1. kotulskite (PdTe) (P63/mmc), -3.6% uniaxial strain along [0001], other dimensions held: optB88-vdW density of electronic states g(E) within roughly 0.2 eV on either side of the Fermi level 0.527 states/eV per atom, Fermi-surface average of vF 5.741 10⁵ m/s, strain energy 13.33 meV/atom, uniaxial stress σ (positive in tension) -5.472 GPa
2. φ-AgIn2 (#140), at 1 GPa: WC+SOC density of electronic states g(E) within roughly 0.2 eV on either side of the Fermi level 0.385 states/eV per atom
3. Sc3In (#221): AM05 density of electronic states g(E) within roughly 0.2 eV on either side of the Fermi level 1.779 states/eV per atom, Fermi-surface average of vF 1.818 10⁵ m/s
4. ZrVC2 (#123): WC density of electronic states g(E) within roughly 0.2 eV on either side of the Fermi level 0.468 states/eV per atom, Fermi-surface average of vF 4.079 10⁵ m/s
5. δ′-NbN (P63/mmc), -1% biaxial strain in the (0001) plane: WC density of electronic states g(E) within roughly 0.2 eV on either side of the Fermi level 0.190 states/eV per atom, Fermi-surface average of vF 4.655 10⁵ m/s
6. lanthanum hexaboride (#221): GGA-PBEsol density of electronic states g(E) within roughly 0.2 eV on either side of the Fermi level 0.130 states/eV per atom
7. AuAg2Sb (P3m1): RPBE density of electronic states g(E) within roughly 0.2 eV on either side of the Fermi level 0.348 states/eV per atom
8. Zr2NbCN2 (#164): r²SCAN density of electronic states g(E) within roughly 0.2 eV on either side of the Fermi level 0.304 states/eV per atom, isotropically averaged Drude plasma energy 5.971 eV, ωp (basal plane) 6.041 eV, Drude plasma energy ħω_p along the c axis 5.828 eV, directionally averaged resistivity–mean free path product 10.48 10⁻¹⁶ Ω m², ρ0λ within the basal plane 9.679 10⁻¹⁶ Ω m²
9. LaRu2Si2 (#139): r²SCAN density of electronic states g(E) within roughly 0.2 eV on either side of the Fermi level 0.390 states/eV per atom, isotropically averaged Drude plasma energy 4.166 eV, ωp (basal plane) 3.361 eV, Drude plasma energy ħω_p along the c axis 5.429 eV, directionally averaged resistivity–mean free path product 17.11 10⁻¹⁶ Ω m², ρ0λ within the basal plane 25.55 10⁻¹⁶ Ω m²
10. Ti2Mo3 (#166): BLYP density of electronic states g(E) within roughly 0.2 eV on either side of the Fermi level 0.996 states/eV per atom
11. β1-PdZn: GGA-PBEsol density of electronic states g(E) within roughly 0.2 eV on either side of the Fermi level 0.211 states/eV per atom, Fermi-surface average of vF 10.51 10⁵ m/s, VRH shear modulus G 58.29 GPa, E_Hill 156.8 GPa, elastic modulus C11 247.7 GPa, elastic modulus C12 107.7 GPa
12. omega-phase titanium: revTPSS density of electronic states g(E) within roughly 0.2 eV on either side of the Fermi level 0.888 states/eV per atom, Fermi-surface average of vF 2.241 10⁵ m/s, structural energy difference ΔE relative to the hcp phase -10.85 meV/atom
13. CaGe (#63): BLYP density of electronic states g(E) within roughly 0.2 eV on either side of the Fermi level 0.389 states/eV per atom
14. AgBaAs (#187): MS2 density of electronic states g(E) within roughly 0.2 eV on either side of the Fermi level 0.159 states/eV per atom, Fermi-surface average of vF 2.037 10⁵ m/s
15. Li2AuSn (#216), at 16 GPa: TPSS density of electronic states g(E) within roughly 0.2 eV on either side of the Fermi level 0.216 states/eV per atom, Fermi-surface average of vF 11.67 10⁵ m/s
16. beta-elemental tin (#141), +4.5% biaxial strain parallel to (001), zero out-of-plane strain: DFT-LDA density of electronic states g(E) within roughly 0.2 eV on either side of the Fermi level 0.536 states/eV per atom, Fermi-surface average of vF 12.09 10⁵ m/s
17. Ti2Cd (#139): GGA-PBEsol density of electronic states g(E) within roughly 0.2 eV on either side of the Fermi level 0.631 states/eV per atom, Fermi-surface average of vF 2.872 10⁵ m/s, isotropically averaged Drude plasma energy 3.382 eV, ωp (basal plane) 3.476 eV, Drude plasma energy ħω_p along the c axis 3.185 eV, directionally averaged resistivity–mean free path product 16.25 10⁻¹⁶ Ω m²
18. InAuPtSn (#156): GGA-PBE density of electronic states g(E) within roughly 0.2 eV on either side of the Fermi level 0.458 states/eV per atom, Fermi-surface average of vF 8.349 10⁵ m/s
19. ScMg4 (#87): vdW-DF-C09 density of electronic states g(E) within roughly 0.2 eV on either side of the Fermi level 0.777 states/eV per atom
20. TiAgAl (I4mm): r²SCAN density of electronic states g(E) within roughly 0.2 eV on either side of the Fermi level 0.455 states/eV per atom, Fermi-surface average of vF 4.177 10⁵ m/s, VRH shear modulus G 63.10 GPa, E_Hill 160.8 GPa, elastic modulus C11 196.8 GPa, elastic modulus C12 76.69 GPa
21. AlB2-type niobium diboride (#191), at 4 GPa: LDA (VWN)+SOC density of electronic states g(E) within roughly 0.2 eV on either side of the Fermi level 0.337 states/eV per atom, Fermi-surface average of vF 8.311 10⁵ m/s
22. dihafnium silicide (#140): r²SCAN density of electronic states g(E) within roughly 0.2 eV on either side of the Fermi level 0.363 states/eV per atom
23. HfVNbN3 (#107): GGA-PBEsol density of electronic states g(E) within roughly 0.2 eV on either side of the Fermi level 0.543 states/eV per atom, VRH shear modulus G 110.2 GPa, E_Hill 294.0 GPa, elastic modulus C11 527.8 GPa, elastic modulus C12 280.2 GPa, elastic modulus C13 134.6 GPa
24. LiPd7 (Fm-3m): GGA-PBE density of electronic states g(E) within roughly 0.2 eV on either side of the Fermi level 1.534 states/eV per atom
25. LiNi2Ge (#225), constrained to the LiNi2Sn lattice: DFT-LDA density of electronic states g(E) within roughly 0.2 eV on either side of the Fermi level 0.736 states/eV per atom, Fermi-surface average of vF 4.223 10⁵ m/s, highest spin moment of any atom 0.000 μB
26. Na2Zn (I4/mcm): GGA-PBEsol density of electronic states g(E) within roughly 0.2 eV on either side of the Fermi level 0.379 states/eV per atom, VRH shear modulus G 9.94 GPa, E_Hill 25.12 GPa, elastic modulus C11 23.30 GPa, elastic modulus C12 12.66 GPa, elastic modulus C13 9.33 GPa
27. AgCuAl (#156): DFT-LDA density of electronic states g(E) within roughly 0.2 eV on either side of the Fermi level 0.293 states/eV per atom, Fermi-surface average of vF 9.460 10⁵ m/s, isotropically averaged Drude plasma energy 7.801 eV, ωp (basal plane) 7.521 eV, Drude plasma energy ħω_p along the c axis 8.332 eV, directionally averaged resistivity–mean free path product 8.841 10⁻¹⁶ Ω m²
28. TaNb2CN2 (#187): r²SCAN density of electronic states g(E) within roughly 0.2 eV on either side of the Fermi level 0.396 states/eV per atom
29. NiSi2 (Fm-3m): GGA-PBE density of electronic states g(E) within roughly 0.2 eV on either side of the Fermi level 0.304 states/eV per atom, Fermi-surface average of vF 6.816 10⁵ m/s
30. rhombohedral elemental antimony (#166): optB88-vdW (remark: doubtful) density of electronic states g(E) within roughly 0.2 eV on either side of the Fermi level 0.060 states/eV per atom
31. SrPd2Ge2 (#139), constrained to the CaPd2Ge2 lattice: GGA-PBEsol density of electronic states g(E) within roughly 0.2 eV on either side of the Fermi level 0.570 states/eV per atom
32. bcc elemental potassium, at 4 GPa: DFT-LDA density of electronic states g(E) within roughly 0.2 eV on either side of the Fermi level 0.708 states/eV per atom, Fermi-surface average of vF 7.416 10⁵ m/s